Calculated properties

## HfZnIn (space group P63/mmc)
HSE06 results
theoretical band-gap energy: 0.0 eV